DFT results

Calculations on a (210)-oriented MnSiN<sub>2</sub> surface (Pna2<sub>1</sub>) with r2SCAN yield a surface energy per unit area of 2.03 J m-2.
With r2SCAN, we obtain for a (203)-oriented Mg<sub>6</sub>GeSb surface (P4/nmm) a surface energy per unit area of 0.67 J m-2.
Calculations on a (10-10)-oriented Mo<sub>4</sub>TaN<sub>3</sub> surface (P-6m2) with r2SCAN yield a surface energy per unit area of 2.86 J m-2.
With r2SCAN+D4, we obtain for a (01-12)-oriented Au<sub>2</sub>Li<sub>4</sub>Te<sub>3</sub> surface (P-3m1) (remark: perhaps lowered by a distortion) a surface energy per unit area of 0.27 J m-2.
With PBEsol, we obtain for a (321)-oriented Sr<sub>2</sub>C<sub>3</sub> surface (I-43d) a surface energy per unit area of 0.73 J m-2.
With r2SCAN, we obtain for a (100)-oriented BeLi<sub>3</sub>GeP<sub>3</sub> surface (Cm) a surface energy per unit area of 0.54 J m-2.
With r2SCAN+rVV10, we obtain for a (102)-oriented PdTl<sub>4</sub>I<sub>6</sub> surface (P4/mnc) (remark: perhaps lowered by a distortion) a surface energy per unit area of 0.28 J m-2.
Calculations on a (211)-oriented Mo<sub>2</sub>ZnO<sub>4</sub> surface (Fd-3m) with r2SCAN+U (remark: may be polar) yield a surface energy per unit area of 1.80 J m-2.